| Crystal | Symmetry | Case | Method | Remark | Result |
|---|---|---|---|---|---|
| InGaZnO₄ in a low-density amorphous state at 4.75 g/cm³ | - | Ga atom (neighbours O at 1.82, 1.83, 1.84 and 1.88 Å; nearest metal Ga at 2.88 Å), defect-free, quenched sample 1 | r2SCAN meta-GGA | not checked against measurements; a learned potential made the glass | initial-state Ga 1s binding energy relative to the average for gallium in the defect-free film -0.28 eV |
| cubic platinum (Pt) | Fm3̄m | isolated [100] nanowire with a diameter of 1.48 nm, made, 45 atoms per repeat, 300 K, current along the wire | DFT (PBEsol) | not checked against measurements; the k-mesh may miscount a channel | ballistic conductance at E − E_F = -0.2 eV 19.8 G₀; ballistic conductance at E − E_F = -0.1 eV 19.9 G₀; ballistic conductance at E − E_F = +0.1 eV 21.9 G₀; ballistic conductance at E − E_F = +0.2 eV 21.9 G₀ |
| Sb_W point defect in suspended monolayer 2H-WSe₂ | - | - | dielectric-dependent range-separated hybrid r²SCAN | such values missed their lab check | (0/+) defect level above the top of the valence band 0.37 eV; (0/+) defect level below the bottom of the conduction band 2.20 eV; Fermi-level position of the +1/0 charge-state transition, with the vacuum level as zero -5.39 eV; (−/0) defect level above the top of the valence band 1.31 eV; (−/0) defect level below the bottom of the conduction band 1.27 eV; Fermi-level position of the 0/-1 charge-state transition, with the vacuum level as zero -4.46 eV |
| amorphous In-Ga-Zn-O (In:Ga:Zn = 10:1:1) | - | In atom (with a share of the trapped electrons; neighbours O at 2.15, 2.17, 2.24 and 2.28 Å; nearest metal In at 3.05 Å; 2.03 Å from the defect) at an O vacancy (charge 0; the missing O was bonded to 4 In; nearest metals In at 2.0 Å, In at 2.0 Å, In at 2.5 Å, In at 3.0 Å and Zn at 3.4 Å) | r2SCAN meta-GGA | not checked against measurements; a learned potential made the glass; it may ionize in a larger cell; with the core hole its sign may differ | initial-state In 1s binding energy relative to the average for indium in the defect-free film 0.32 eV; defect-induced initial-state shift in the In 1s binding energy of the same atom 0.13 eV |
| alpha-quartz silicon dioxide | P3₂21 | oxygen vacancy defect (Vac(O)), charge -1, spin 1/2, about C1 symmetry, nucleus: O with 2 Si at 1.60 to 1.62 Å, 3.74 Å from the atom with the most spin | HSE06 hybrid DFT | a lower, rearranged state exists | smallest-magnitude principal value of the ¹⁷O hyperfine tensor -8.32 MHz; intermediate-magnitude principal value of the ¹⁷O hyperfine tensor -8.36 MHz; ¹⁷O principal hyperfine coupling constant (largest in magnitude) -10.6 MHz; core-polarization contribution to the ¹⁷O isotropic hyperfine coupling constant 0.26 MHz |
| isolated system of one neutral iron atom and one neutral xenon atom | - | lowest electronic state found, relative to the separate atoms | scalar-relativistic MP2 | not checked against measurements | interaction energy at a separation of 1.1 Å 105.5 eV; interaction energy at a separation of 1.3 Å 47.19 eV; interaction energy at a separation of 1.4 Å 31.26 eV; interaction energy at a separation of 1.5 Å 20.78 eV; interaction energy at a separation of 1.6 Å 13.84 eV; interaction energy at a separation of 1.8 Å 6.502 eV |
| unsupported 4-cation-layer Hf₀.₅Zr₀.₅O₂ (112) slab cleaved from the tetragonal P42/nmc phase | - | indexed on a 3.6 × 3.6 × 5.2 Å cell, Hf and Zr in alternate planes, bare | HSE06 on r²SCAN+rVV10 geometries | not checked against measurements | energy of the uncleaved crystal above the bulk monoclinic phase (space group P21/c) 124.8 meV per cation |
| amorphous In-Zn oxide (In:Zn = 1:1) | - | O atom (neighbours Zn at 1.94 Å (which has 4 O), In at 2.09 Å (5 O), In at 2.24 Å (6 O), Zn at 2.27 Å (4 O); 1.68 Å from the defect) at an O vacancy (charge +2; the missing O was bonded to 1 In and 3 Zn; nearest metals Zn at 1.9 Å, In at 2.1 Å, Zn at 2.2 Å, Zn at 3.1 Å and Zn at 3.2 Å) | r²SCAN ΔSCF | not checked against measurements; a learned potential made the glass; without the cell's charged background, about 0.2 eV higher per unit of positive charge | O 1s XPS binding energy shift vs. the mean over O atoms in the defect-free film 0.68 eV |
| clean Cu(111) surface | - | (cyclopentadienyl)tris(dimethylamido)hafnium adsorbed on a full inhibitor layer of iodoethane (bound by EtI → C2H5* + I*; 2.7 per nm²), 1.48 nm² cell, gas at 10 Pa | transition-state theory on rev-vdW-DF2//r²SCAN+rVV10 | not checked against measurements; with estimated vibrations | log10 of the equilibrium site occupancy (fraction of sites) by the intact molecule at 250 °C, neglecting reactions -9.4 |
| clean silicon (001) 2×1 surface under an equibiaxial in-plane strain of −1.5% | - | reaction Ge (adatom) + Si (top layer) → Ge (top layer) + Si (adatom) (an adatom's exchange into the top layer), 2.29 nm² cell | RPBE//r²SCAN+rVV10 | not checked against measurements; a bare dimer is flat rather than buckled in some state; a spin crossing wasn't calculated; its electronic state is in doubt | reaction barrier 1.27 eV; barrier for the reverse reaction 0.92 eV |
| gaseous AsF2Br | - | name: bromodifluoroarsine | ωB97M-V//ωB97X-D3(BJ) | - | As 4p character of the added electron's orbital in the geometry-optimised anion 75 %; F 2p character of the added electron's orbital in the geometry-optimised anion 12 %; Br 4p character of the added electron's orbital in the geometry-optimised anion 11 %; RMS radius of the excess-electron orbital in the relaxed anion 1.8 Å |
| Al/Pd-terminated B20 PdAl(100) with a flat, clean surface | - | cut with its top layer 0.96 Å above the next (Al/Pd) layer, primitive surface cell | LAK + Boltzmann transport | the same calculation in r2SCAN missed its lab check on pure metals; leaves out conduction by topological surface states | degree of diffuse electron scattering, 1 - p (0 when purely specular) 0.365; resistivity increase due to surface scattering times film thickness, per surface, for thick films, averaged over the direction of current flow 12.63 μΩ cm nm; size-effect resistivity increase × thickness for one surface (thick film, J ∥ lower-ρ axis of an orthogonal in-plane pair) 12.35 μΩ cm nm; single-surface Δρ × thickness of a thick film, current along the less conductive of two orthogonal surface axes 12.90 μΩ cm nm; unrelaxed 1 − p, with p the Fuchs specularity parameter (0 for specular reflection) 0.348; dρ/d(1/t) per surface in the thick-film limit for specularity parameter p = 0 34.59 μΩ cm nm |
| aluminum nitride (AlN) | - | aluminum vacancy defect (Vac(Al)), net spin 3 μB at charge 0 and 2 μB at charge -1 | DD-r²SCAN | such values missed their lab check | relaxation energy in charge state 0, from the equilibrium geometry of charge state -1 0.71 eV; electron–phonon coupling strength (Huang–Rhys factor) in charge state 0, from the geometry of charge state -1 11; effective phonon energy at charge 0, 0/-1 configuration coordinate 57 meV; relaxation energy in charge state -1, from the equilibrium geometry of charge state 0 0.71 eV; electron–phonon coupling strength (Huang–Rhys factor) in charge state -1, from the geometry of charge state 0 10; effective phonon energy at charge -1, 0/-1 configuration coordinate 60 meV |
| c-boron arsenide | - | silicon-for-boron substitution (Si(B)) | DD-RSH-CAM | a further charge may be stable; this method missed its lab check | q_max (stable charge states) 1 e; lowest stable charge state q 0.00 e |
| gas-phase reaction Hf(OMe)4(SMe2) → Hf(OMe)4 + Me2S | - | - | PBE0-D3(BJ) | not checked against measurements | bond dissociation energy at 298 K (as an enthalpy) 40.3 kJ mol⁻¹; reaction entropy at a temperature of 298 K and a pressure of 1 bar 148 J/(mol K) |
| second intermediate in the aqueous cleavage of the Si-Si bond of Si(OH)-Si across the dimer of a nine-atom cage cut from Si(100) and capped with H (a cluster model of silicon) by HF | - | 3 further explicit waters, etchant at 1 mol/L, associative path; at this point: with the bond broken and a new group on the center | B3LYP-D4/C-PCM | - | interatomic distance r(Si-Si) for the bond to the departing group 4.027 Å; interatomic distance between Si and F in the new bond 1.638 Å; bond angle between the newly attached and departing groups 153 degrees |